Simulation summary

Q: What does r2SCAN meta-GGA give for the Σ53 (6-41)[11-2] symmetric tilt grain boundary in rock-salt TiN (remark: not checked against measurements)?
A: The work of separation relative to the crystal's relaxed free surfaces is 3.07 J/m² and the ideal brittle fracture energy of the perfect lattice on the GB planes is 5.48 J/m².

Task: estimate the r2SCAN meta-GGA result for [11̄00]-tilt (112̄3) symmetric grain boundary in hexagonal close-packed hafnium (remark: not checked against measurements; the boundary is a wide layer).
Answer: work of separation relative to the crystal's relaxed free surfaces 3.45 J/m²

Task: estimate the r2SCAN meta-GGA result for [12̄10]-tilt (202̄3) symmetric grain boundary in hexagonal close-packed zirconium (remark: not checked against measurements; r2SCAN puts another bulk phase lower; may depend on the cell's size).
Answer: work of separation relative to the crystal's relaxed free surfaces 2.97 J/m²

Task: estimate the r2SCAN meta-GGA result for the (11-29)[1-100] symmetric tilt grain boundary in hcp Ru (remark: not checked against measurements).
Answer: work of separation relative to the crystal's relaxed free surfaces 4.43 J/m² and ideal brittle fracture energy of the perfect lattice on the GB planes 6.57 J/m²

Task: estimate the r2SCAN meta-GGA result for the Σ65 (970)[001] symmetric tilt grain boundary in bcc Ta (remark: not checked against measurements; may depend on the cell's size).
Answer: work of separation relative to the crystal's relaxed free surfaces 4.37 J/m²

Task: estimate the r2SCAN meta-GGA result for an asymmetric Σ3 (221̄)/(001) [11̄0] tilt boundary in diamond-cubic germanium (remark: not checked against measurements).
Answer: work of separation relative to the crystal's relaxed free surfaces 2.34 J/m² and ideal brittle fracture energy of the perfect lattice on the GB planes 2.89 J/m²

Task: estimate the r2SCAN meta-GGA result for the (0001) twin boundary of MoP in its WC-type structure (remark: not checked against measurements).
Answer: work of separation relative to the crystal's relaxed free surfaces 5.83 J/m² and ideal brittle fracture energy of the perfect lattice on the GB planes 6.00 J/m²

Q: What does r2SCAN meta-GGA give for the Σ11 (110) twist grain boundary in bcc W (remark: not checked against measurements)?
A: The work of separation relative to the crystal's relaxed free surfaces is 5.60 J/m² and the ideal brittle fracture energy of the perfect lattice on the GB planes is 7.05 J/m².

Task: estimate the r2SCAN meta-GGA result for the (212) twin boundary in β-Sn (remark: not checked against measurements; r2SCAN puts another bulk phase lower; may depend on the cell's size; the boundary is a wide layer).
Answer: work of separation relative to the crystal's relaxed free surfaces 0.72 J/m²

Q: What does r2SCAN meta-GGA give for the Σ31 (7-32)[11-2] symmetric tilt grain boundary in fcc Al (remark: not checked against measurements)?
A: The work of separation relative to the crystal's relaxed free surfaces is 1.67 J/m² and the ideal brittle fracture energy of the perfect lattice on the GB planes is 2.24 J/m².

Task: estimate the r2SCAN meta-GGA result for the fcc Au Σ21(42̄1)[112̄] symmetric tilt GB (remark: not checked against measurements).
Answer: work of separation relative to the crystal's relaxed free surfaces 1.78 J/m² and ideal brittle fracture energy of the perfect lattice on the GB planes 2.15 J/m²